When Hf₂Ni₃CuGa₂ (space group P3m1, #156) is calculated with PET-OMat-S (machine-learned potential), the compression modulus is 147 GPa. We ran PBEsol on La₃ZnN (space group P4/mmm, #123) and found that its compression modulus is 62 GPa. When LaPtSn2Si (space group I4mm) (on the lattice of LaPtGe2Si) is calculated with r2SCAN, the compression modulus is 185 GPa. We ran HSE06 on Y₃Ru₂Al (space group P4/mmm, #123) (on the lattice of Y3Ru2In) and found that its compression modulus is 77 GPa. We ran HSE06 on Mg2Al6N (space group Fm-3m) (on the lattice of Mg2Sc6N) and found that its compression modulus is 7 GPa. We ran PET-OMat-S (machine-learned potential) on KRbCd₂Ru₂Cl₁₂ (space group C2, #5) and found that its compression modulus is 16 GPa. When C₁₆H₁₀CdN₄O₂ (space group P-1, #2) is calculated with rVV10, the compression modulus is 19 GPa. We ran PBEsol on Au₃Ag (space group I4/mmm, #139) and found that its compression modulus is 161 GPa. We ran PET-OMat-S (machine-learned potential) on Cd₂Hg₂SeTe₃ (space group Cm, #8) and found that its compression modulus is 36 GPa. When C₄H₆O₂Te₂ (space group P-1, #2) is calculated with rVV10, the compression modulus is 12 GPa. When Ta₂Cu₂C (space group R-3m, #166) is calculated with PBEsol, the compression modulus is 192 GPa. We ran SevenNet-l3i5 (machine-learned potential) on YVO₃ (space group Pm-3m, #221) and found that its compression modulus is 159 GPa. We ran PET-MAD-S 1.6+D3(BJ) (machine-learned potential) on RbPbBi (space group P6₃mc, #186) and found that its compression modulus is 21 GPa. When TaAu6Sb (space group P4/mmm) (on the lattice of TaPd6Sb) is calculated with PBEsol, the compression modulus is 333 GPa. We ran PET-OMAD-S (machine-learned potential) on PbO (space group Fm-3m, #225) and found that its compression modulus is 85 GPa. Experiment gives PbO (massicot (β-PbO), Pbcm) a bulk modulus of 23 GPa (298 K, isothermal). When TiC (space group P6₃/mmc, #194) is calculated with PET-MAD-S 1.6 (machine-learned potential), the compression modulus is 230 GPa. Measurements on TiC (Fm-3m) find a bulk modulus of 241 GPa (single crystal, 298 K).